Calculated properties

Calculations on MnTi10Sb5 (I422) with DFT-r2SCAN yield an avg. Bader vol. (Ti) of 12.9 Å³, an avg. Bader vol. (Mn) of 18.9 Å³ and an avg. Bader vol. (Sb) of 28.4 Å³.
With DFT-r2SCAN, we obtain for InRh2Y2 (C2/c) an avg. Bader vol. (Y) of 16.1 Å³, an avg. Bader vol. (Rh) of 25.3 Å³ and an avg. Bader vol. (In) of 24.0 Å³.